According to PBEsol on rescaled r²SCAN geometries, a freestanding 0.45 nm thick membrane with (10-11) surface orientation, made of Ti [P6<sub>3</sub>/mmc] (4 atomic layers, both faces Ti-terminated and cut 0.37 Å above the next layer, 300 K, current along [11-2-3]) (remark: not checked against measurements; very sensitive to the Fermi level) has a ballistic electrical conductance per unit width with a rigid -0.2 eV shift of the Fermi level of 2.82 G₀/nm, a ballistic electrical conductance per unit width with a rigid -0.1 eV shift of the Fermi level of 1.59 G₀/nm, a ballistic electrical conductance per unit width with a rigid +0.1 eV shift of the Fermi level of 3.86 G₀/nm and a ballistic electrical conductance per unit width with a rigid +0.2 eV shift of the Fermi level of 7.70 G₀/nm.
At the PBEsol + non-self-consistent spin-orbit coupling on rescaled r²SCAN geometries level, a free-standing 0.59 nm thick (001) film of TaAs [I41md] (4 atomic layers, unlike faces with the top one Ta-terminated, with 8.4 F atoms/nm² adsorbed in an ordered layer on the top face, 300 K, current along the more conductive in-plane <100> axis) (remark: not checked against measurements) shows a ballistic electrical conductance per unit width with a rigid -0.2 eV shift of the Fermi level of 3.96 G₀/nm, a ballistic electrical conductance per unit width with a rigid -0.1 eV shift of the Fermi level of 4.14 G₀/nm, a ballistic electrical conductance per unit width with a rigid +0.1 eV shift of the Fermi level of 4.44 G₀/nm and a ballistic electrical conductance per unit width with a rigid +0.2 eV shift of the Fermi level of 4.01 G₀/nm.